{"formula": "MoZr2Cd", "sg": "No. 123", "xc": "GGA-PBEsol", "volume [Å³/atom]": 19.5}
{"formula": "C2H6Hg", "sg": "No. 14", "xc": "HSE06+D3(BJ)", "remark": "doubtful", "hole mass (harmonic mean over directions) [m_e]": 2.520}
{"formula": "In4N3P", "sg": "Cm", "case": "+1.6% biaxial strain in the (001) plane", "xc": "GFN1-xTB (tight binding)", "volume [Å³/atom]": 19.9}
{"formula": "Al3CuLiNiY3", "sg": "No. 190", "xc": "r²SCAN", "volume [Å³/atom]": 19.4}